Formula, Space group, System, Theory, Remark, Result
WRu3, P-6m2, -, PBEsol + SOC, -, plasma energy 6.8 eV; root mean square Fermi speed 0.48 ×10⁶ m/s; coupling weighted logarithmic mean phonon energy 19 meV; coupling weighted root mean square phonon energy 21 meV; lambda times mean square phonon energy 320 meV²; phonon energy below which half of lambda lies 20 meV
caesium monofluorophosphate, "Pnma, no. 62", -, r2SCAN meta-GGA, -, highest polar longitudinal frequency 1200 cm-1
ReMgBa2N4, "P2_1/m, no. 11", at 300 K, r2SCAN meta-GGA, -, frequency below which heat is carried (50%) 44 cm-1; frequency below which heat is carried (90%) 114 cm-1
Sc2HfS5, Cmcm, electrons, HSE06 + SOC, -, Seebeck coefficient at 600 K (doping 1e+18 per cm³) -646 μV/K; Seebeck coefficient at 600 K (doping 1e+19 per cm³) -448 μV/K; Seebeck coefficient at 600 K (doping 1e+20 per cm³) -262 μV/K; Seebeck coefficient at 600 K (doping 1e+21 per cm³) -133 μV/K
Ba2WF8, C2/m, -, r2SCAN+U, has imaginary modes, most imaginary phonon frequency -332 cm-1; highest phonon frequency 633 cm-1
SnAuAs, "C2, no. 5", electrons, r2SCAN + SOC, "The undoped crystal's own electrons and holes change the coefficient by 10 μV/K or more up to 10¹⁹ per cm³ at 300 K, up to 10²⁰ at 600 K and up to 10²⁰ at 900 K, and the second set's often at heavier doping and lower temperature too. Those values hang on the gap, and on giving electrons and holes the same relaxation time. r2SCAN usually makes a gap too narrow. HSE06 gives these bands a gap of 0.14 eV", Seebeck coefficient at 900 K (doping 1e+18 per cm³) -34 μV/K; Seebeck coefficient at 900 K (doping 1e+19 per cm³) -49 μV/K; Seebeck coefficient at 900 K (doping 1e+20 per cm³) -151 μV/K; Seebeck coefficient at 900 K (doping 1e+21 per cm³) -107 μV/K
NdMnSbO, P4/nmm, -, r2SCAN meta-GGA, -, rms displacement along one axis at 298 K (Nd) 0.082 Å; rms displacement along one axis at 298 K (Mn) 0.101 Å; rms displacement along one axis at 298 K (Sb) 0.095 Å; rms displacement along one axis at 298 K (O) 0.085 Å
BiKP2S6, "P2_1, no. 4", -, r2SCAN meta-GGA, -, nearest neighbours (P–S) 1.97 Å; nearest neighbours (Bi–S) 2.73 Å; nearest neighbours (K–S) 3.24 Å
LuSBr, "Pmmn, no. 59", -, r2SCAN+rVV10 and r2SCAN, -, strongest infrared line 250 cm-1; strongest infrared line's intensity 460 km/mol; total infrared intensity 860 km/mol; highest polar longitudinal frequency 348 cm-1
PaSc3Tl3S8, "R-3m, no. 166", -, r2SCAN+rVV10, -, mean phonon frequency 172 cm-1; Debye temperature of the mean phonon frequency 329 K; widest phonon gap 0 cm-1; zero point energy 31.9 meV/atom; isochoric specific heat at 298 K 0.282 J/(g K)
Sb2AsTe, R-3m, -, PBEsol + SOC, -, plasma energy (a) 9.0 eV; plasma energy (c) 9.0 eV
NiRh2O4, I41/amd, -, r2SCAN+U and HSE06, -, strongest infrared line 505 cm-1; strongest infrared line's intensity 2144 km/mol; total infrared intensity 3974 km/mol; highest polar longitudinal frequency 641 cm-1